{"compound": "Al4GaP3Se3", "space_group": "Pmm2", "method": "MACE-MPA-0 (machine-learned potential)", "VRH shear modulus G [GPa]": 31.24, "modulus of elasticity (Hill average) [GPa]": 79.07, "highest phonon frequency at q = 0 for the cell used in the calculation [cm^-1]": 426.3, "alloy formation enthalpy from the Pmm2 parent compounds Ga5P3Se3 and Al5P3Se3 [meV per atom]": -9.816, "Poisson's ratio (Voigt–Reuss–Hill average)": 0.266, "isotropic aggregate V_P [km s⁻¹]": 5.411}
{"compound": "Cs3RbAu2P2", "space_group": "Pm", "method": "SevenNet-l3i5 (machine-learned potential)", "VRH shear modulus G [GPa]": 4.11, "modulus of elasticity (Hill average) [GPa]": 11.15, "Poisson's ratio (Voigt–Reuss–Hill average)": 0.358, "isotropic aggregate V_P [km s⁻¹]": 1.853, "polycrystalline transverse sound velocity [km s⁻¹]": 0.872, "Debye temperature from elastic constants [K]": 88.37}
{"compound": "In2AlGa3As4Sb2", "space_group": "Cm", "method": "PBEsol", "VRH shear modulus G [GPa]": 29.30, "modulus of elasticity (Hill average) [GPa]": 74.84, "highest phonon frequency at q = 0 for the cell used in the calculation [cm^-1]": 341.6, "alloy formation enthalpy from the Cm parent compounds InGa2As2Sb and InAl2As2Sb [meV per atom]": 7.779, "Poisson's ratio (Voigt–Reuss–Hill average)": 0.277, "empirically predicted hardness H_V [GPa]": 4.424}
{"compound": "ordered Mg0.5Hg0.5S", "space_group": "Pmn21", "method": "PET-OMAD-S (machine-learned potential)", "VRH shear modulus G [GPa]": 16.02, "modulus of elasticity (Hill average) [GPa]": 43.92, "highest phonon frequency at q = 0 for the cell used in the calculation [cm^-1]": 345.6, "Poisson's ratio (Voigt–Reuss–Hill average)": 0.371, "isotropic aggregate V_P [km s⁻¹]": 3.933, "polycrystalline transverse sound velocity [km s⁻¹]": 1.783}
{"compound": "Y4GeO8", "space_group": "C2/m", "method": "PBEsol", "VRH shear modulus G [GPa]": 54.29, "modulus of elasticity (Hill average) [GPa]": 143.9, "Poisson's ratio (Voigt–Reuss–Hill average)": 0.325, "isotropic aggregate V_P [km s⁻¹]": 6.385, "polycrystalline transverse sound velocity [km s⁻¹]": 3.248}
{"compound": "Lu3Pd6Ag2Au", "space_group": "C2/m", "method": "PET-OMat-S (machine-learned potential)", "VRH shear modulus G [GPa]": 50.77, "modulus of elasticity (Hill average) [GPa]": 133.8, "highest phonon frequency at q = 0 for the cell used in the calculation [cm^-1]": 166.3, "alloy formation enthalpy from the P4/mmm parent compounds LuPd2Ag and LuPd2Au [meV per atom]": 0.136, "Poisson's ratio (Voigt–Reuss–Hill average)": 0.318, "isotropic aggregate V_P [km s⁻¹]": 3.909}
{"compound": "KNa2Au3SbP", "space_group": "R3m", "method": "LDA", "VRH shear modulus G [GPa]": 16.65, "modulus of elasticity (Hill average) [GPa]": 43.60, "C11 [GPa]": 61.73, "C12 [GPa]": 29.71, "C13 [GPa]": 24.56, "C33 [GPa]": 61.52}
{"compound": "Ti2VC3", "space_group": "Immm", "method": "PET-OMat-S (machine-learned potential)", "VRH shear modulus G [GPa]": 181.9, "modulus of elasticity (Hill average) [GPa]": 443.9, "Poisson's ratio (Voigt–Reuss–Hill average)": 0.220, "isotropic aggregate V_P [km s⁻¹]": 9.892, "polycrystalline transverse sound velocity [km s⁻¹]": 5.925, "Debye temperature from elastic constants [K]": 913.3}
{"compound": "Ca2GeSiN4", "space_group": "I-4", "method": "PET-OMAD-S+D3(BJ) (machine-learned potential)", "VRH shear modulus G [GPa]": 66.60, "modulus of elasticity (Hill average) [GPa]": 171.5, "C11 [GPa]": 343.3, "C12 [GPa]": 77.06, "C13 [GPa]": 95.99, "C33 [GPa]": 124.7}
{"compound": "Ta5Mo", "space_group": "Cmmm", "method": "EAM (force field)", "VRH shear modulus G [GPa]": 73.86, "modulus of elasticity (Hill average) [GPa]": 197.5, "Poisson's ratio (Voigt–Reuss–Hill average)": 0.337, "isotropic aggregate V_P [km s⁻¹]": 4.366, "polycrystalline transverse sound velocity [km s⁻¹]": 2.164, "Debye temperature from elastic constants [K]": 278.2}
{"compound": "Hf2GeN", "space_group": "P63/mmc", "method": "SevenNet-l3i5 (machine-learned potential)", "VRH shear modulus G [GPa]": 66.05, "modulus of elasticity (Hill average) [GPa]": 176.5, "C11 [GPa]": 255.6, "C12 [GPa]": 131.9, "C13 [GPa]": 145.9, "C33 [GPa]": 253.8}
{"compound": "K2AuBr2Cl2", "space_group": "Cmmm", "method": "HSE06", "VRH shear modulus G [GPa]": 6.13, "modulus of elasticity (Hill average) [GPa]": 15.63, "highest phonon frequency at q = 0 for the cell used in the calculation [cm^-1]": 265.5, "alloy formation enthalpy from the P4/mmm parent compounds K2AuBr4 and K2AuCl4 [meV per atom]": -0.081, "Poisson's ratio (Voigt–Reuss–Hill average)": 0.274, "isotropic aggregate V_P [km s⁻¹]": 2.323}